With r²SCAN+rVV10 with HSE06 band edges, we obtain for I4/mcm Pt3Ge(101) on P-3m1 MgO2H2(0001) (remark: this method failed a lab check: a barrier's change between two metals on one substrate) a Schottky barrier to the conduction band of 5.46 eV and a Schottky barrier to the valence band of 1.09 eV.
Calculations on Ni3Ge on Ge(001) with r²SCAN with HSE06 band edges yield a Schottky barrier to the conduction band of 0.731 eV and a Schottky barrier to the valence band of -0.0788 eV.
With r²SCAN+rVV10 with HSE06 band edges, we obtain for TiIr3 (100)/BaZrO3 (100) (remark: this method failed a lab check: a barrier's change between two metals on one substrate) a Schottky barrier to the conduction band of 0.867 eV and a Schottky barrier to the valence band of 3.81 eV.
With r²SCAN+rVV10 with HSE06 band edges, we obtain for CuAl (11-2)/AlSb (110) (remark: this method failed a lab check: a barrier's change between two metals on one substrate) a Schottky barrier to the conduction band of 0.968 eV and a Schottky barrier to the valence band of 0.586 eV.
Calculations on HfSiS (001)/MgCl2 (0001) with r²SCAN+rVV10 with HSE06 band edges (remark: this method failed a lab check: a barrier's change between two metals on one substrate) yield a Schottky barrier to the conduction band of 2.76 eV and a Schottky barrier to the valence band of 4.24 eV.
With r²SCAN+rVV10 with HSE06 band edges, we obtain for W2B (101)/SnO2 (101) (remark: this method failed a lab check: a barrier's change between two metals on one substrate) a Schottky barrier to the conduction band of -0.0499 eV and a Schottky barrier to the valence band of 2.90 eV.
With r²SCAN+rVV10 with HSE06 band edges, we obtain for Pd (111)/CaO (100) (remark: this method failed a lab check: a barrier's change between two metals on one substrate) a Schottky barrier to the conduction band of 2.89 eV and a Schottky barrier to the valence band of 2.42 eV.
Calculations on Ga on a SiGe (110) substrate with r²SCAN with HSE06 band edges yield a Schottky barrier to the conduction band of 0.851 eV and a Schottky barrier to the valence band of 0.184 eV.
With r²SCAN+rVV10 with HSE06 band edges, we obtain for Cr2AlC (0001)/AlN (11-20) (remark: this method failed a lab check: a barrier's change between two metals on one substrate) a Schottky barrier to the conduction band of 3.04 eV and a Schottky barrier to the valence band of 2.61 eV.
Calculations on TmAu (100)/ZnO (10-10) with r²SCAN+rVV10 with HSE06 band edges (remark: this method failed a lab check: a barrier's change between two metals on one substrate; 4f levels left out) yield a Schottky barrier to the conduction band of -0.173 eV and a Schottky barrier to the valence band of 2.69 eV.
Calculations on tetragonal MoO2 (100)/SrTiO3 (100) with r²SCAN+rVV10 with HSE06 band edges (remark: this method failed a lab check: a barrier's change between two metals on one substrate) yield a Schottky barrier to the conduction band of 1.20 eV and a Schottky barrier to the valence band of 2.13 eV.
With r²SCAN+rVV10 with HSE06 band edges, we obtain for SiTe2 (0001)/ε-GaSe (0001) (remark: this method failed a lab check: a barrier's change between two metals on one substrate) a Schottky barrier to the conduction band of 1.37 eV and a Schottky barrier to the valence band of 0.411 eV.